First-principles data

PbCd₃S₃Se (Cm), neutral V_Pb (next to 2 S and 2 Se), 32-atom cell
functional: TPSSh
remark: doubtful
calculated max. energy gap near EF: 0.528 eV
net spin magnetic moment per cell: 0.500 Bohr magnetons
maximum local spin moment: 0.049 Bohr magnetons

Sr4Bi2O (P21/m)
functional: r²SCAN
calculated max. energy gap near EF: 0.490 eV
calculated energy of the lowest unoccupied state relative to the highest occupied state: 0.490 eV